{"formula": "Pnma SrHfO3(010) on P4mm PbTiO3(100)", "xc": "r2SCAN+rVV10 with HSE06 band edges", "valence offset (film less substrate) [eV]": -1.22, "conduction offset (film less substrate) [eV]": 1.66}
{"formula": "TaS2/1L-WSSe (S side down)", "xc": "r2SCAN+rVV10 with HSE06 band edges", "remark": "this method failed a lab check: a barrier's change between two contacts, against spectra", "electron barrier [eV]": 1.79, "hole barrier [eV]": 0.140}